DFT results

1. InGaZnO4 quenched into the amorphous state at 3 K ps⁻¹, H atom (neighbours In at 1.97 Å (which has 5 O), In at 2.03 Å (6 O); nearest O at 2.55 and 2.55 Å) at an O vacancy holding two H (charge 0; as two H on metals; the missing O was bonded to 3 In and 1 Zn; nearest metals Zn at 1.9 Å, In at 2.2 Å, In at 2.2 Å, In at 2.3 Å and Ga at 3.1 Å): HSE06 on r2SCAN geometries (remark: such values missed their lab check, which had only other elements; a learned potential made the glass) NQCC C_Q for ²H 0.048 MHz, asymmetry parameter of the nuclear quadrupole interaction 0.19